The (0001) surface of Sb4Se3 (space group R-3m) was studied in r²SCAN+D4, where its surface formation energy equals 0.1 J m-2.
Within DFT-PBEsol, the (10-10) facet of Al2 B4 C5 Ti5 W4 (space group P6_3/mmc, hexagonal) is found to have a surface formation energy of 2.7 J m-2.
The (011) facet of Ag2 O3 Si1 (space group P2_12_12_1, orthorhombic) was studied in DFT-r2SCAN, where its surface formation energy equals 0.7 J m-2.
The (112) facet of Ba1 Hg1 Se2 (space group Cmc2_1, orthorhombic) was studied in r²SCAN+rVV10, where its surface formation energy equals 0.5 J m-2.
Within DFT-r2SCAN, the (120) facet of Al1 Li1 Mo2 N4 (space group Pnnm, orthorhombic) (remark: may be polar) is found to have a surface formation energy of 2.9 J m-2.
The (10-11) facet of Ge3 La2 Y3 (space group P6_3/mcm, hexagonal) was studied in DFT-r2SCAN, where its surface formation energy equals 1.1 J m-2.
Within DFT-r2SCAN, the (10-12) surface of BaMgO2 (space group P3121) is found to have a surface formation energy of 1.0 J m-2.
Within DFT-r2SCAN, the (110) facet of C15 LaNi2 (space group Fd-3m, cubic) (non-spin-polarized) (remark: perhaps lowered by a distortion) is found to have a surface formation energy of 1.0 J m-2.